MgBeSe2 (space group I-42d), (102) surface plane, outermost layer Se, subsurface Mg2Be2Se2, from the bulk band edges / DFT (r2SCAN) / ionization energy: 6.31 eV
Sb4Se3S3 (space group P21/m), (001) surface, ending in Se over Sb and Se, from the bulk band edges / hybrid DFT (HSE06) / ionization energy: 5.57 eV
MgS (space group F-43m), (100) surface, ending in half a plane of Mg over S, from the bulk band edges / hybrid DFT (HSE06) / ionization energy: 6.15 eV
Ba2AlS4 (space group P-1), (100) surface, ending in S over AlS, from the bulk band edges / hybrid DFT (HSE06) / ionization energy: 5.25 eV
CaZn2F6 (space group P-31m), (10-11) surface plane, outermost layer F, subsurface F and Zn, from the bulk band edges / hybrid DFT (HSE06) / ionization energy: 9.81 eV
LiSm2OsO6 (space group P21/c), (001) surface, ending in half a plane of Sm2O2 over 2 O, LiOs, 2 O, Sm2O2 and 2 O, from the bulk band edges / hybrid DFT (HSE06) (remark: 4f levels left out) / ionization energy: 3.79 eV
HgP2 (space group P6_3/mmc), (0001) surface plane, outermost layer Hg, subsurface P, from the bulk band edges / r2SCAN+rVV10 / ionization energy: 4.78 eV
LiCrSi2O6 (space group P2_1/c), (110) surface plane, outermost layer 2 O, subsurface 2 Cr, from the bulk band edges / r2SCAN+U / ionization energy: 7.08 eV
LiSbF4 (space group P2_13), (110) surface plane, outermost layer SbF, subsurface F, from the bulk band edges / DFT (r2SCAN) / ionization energy: 7.84 eV
KHoW2O8 (space group C2/c), (110) surface plane, outermost layer O, subsurface 2 O, from the bulk band edges / hybrid DFT (HSE06) (remark: 4f levels left out) / ionization energy: 8.02 eV
Sr2Al6O11 (space group Pnnm), (010) surface, ending in Sr over SrO2, from the bulk band edges / hybrid DFT (HSE06) / ionization energy: 5.26 eV
Ca2ScSbO6 (space group P2_1/c), (010) surface plane, outermost layer 2 O, subsurface Ca, from the bulk band edges / DFT (r2SCAN) / ionization energy: 7.10 eV
RbCrO3Cl (space group P21/c), (100) surface, ending in Cl over CrO, from the bulk band edges / DFT (r2SCAN) / ionization energy: 7.90 eV
Ba2Ca(BO3)2 (space group C2/m), (11-2) surface plane, outermost layer O, subsurface O and Ba, from the bulk band edges / DFT (r2SCAN) / ionization energy: 4.86 eV
SrLaCrO4 (space group I4mm), (100) surface plane, outermost layer SrLaCrO4, subsurface SrLaCrO4, from the bulk band edges / hybrid DFT (HSE06) / ionization energy: 4.29 eV
Ca9Sn3O2 (space group P-3m1), (0001) surface, ending in Ca3Sn over O, Ca3Sn and O, from the bulk band edges / DFT (r2SCAN) / ionization energy: 3.68 eV